Simulation summary

Formula  Symmetry  Functional  Remark  Compression modulus [GPa]
trigonal V4Ta2C3N3  P3m1  MACE-MPA-0 (machine-learned potential)  -  239
monoclinic GaAlSe2  Cm  PET-OMat-S+D3(BJ) (machine-learned potential)  -  25
triclinic InCuSiTe3Se  P1  PET-OMAD-S (machine-learned potential)  -  36
tetragonal OsSmGe3  I4mm  PET-OMat-S (machine-learned potential)  -  101
Cu2Au2Ag  C2/c  PET-OMat-S (machine-learned potential)  -  126
cubic GaRhRuSc  F-43m  HISS  -  193
rhombohedral CsSbSTe  R3m  LDA  -  38
ScCuSe2  P-421m  PBEsol  -  73
cubic Ni5Cr  F-43m  SevenNet-0 (machine-learned potential)  not the ground state  167
tetragonal NbCaNO2  I4cm  PBEsol  -  151
TiZrCGe  P-6m2  PBEsol  -  159
tetragonal ZnHgCd2Se4  P-4m2  PBEsol  -  55